{"compound": "Ge2 Si1 Ta1", "space_group": "R3̄m, #166", "method": "DFT (PBEsol)", "remark": "without LO-TO splitting", "highest zone-center phonon frequency [cm-1]": 270}
{"compound": "B6 Mg2 Y1", "space_group": "R3̄m, #166", "method": "DFT (LDA)", "remark": "doubtful: it includes the strain energy of another functional's geometry", "energy of mixing from YB2 and MgB2 in the P6/mmm structure [meV/atom]": 26.53}
{"compound": "Ag1 Pt1", "space_group": "R3̄m, #166", "system": "at the lattice parameters of PtCu", "method": "DFT (r2SCAN)", "resistivity times mean free path, ρλ (in the basal plane) [10⁻¹⁶ Ω m²]": 6.697, "resistivity times mean free path, ρλ (along c) [10⁻¹⁶ Ω m²]": 17.71}
{"compound": "zinc blende gallium phosphide", "space_group": "F4̄3m, #216", "system": "+2.4% equibiaxial strain in (001), other strain components zero", "method": "SCAN", "hole mass (harmonic mean over directions) [m_e]": 0.196, "energy relative to the unstrained cell [meV/atom]": 17.09, "mean in-plane stress, positive in tension [GPa]": 4.588, "lab value": "unstrained GaP (zincblende, F-43m): hole mass = 0.5 m_e (300 K)"}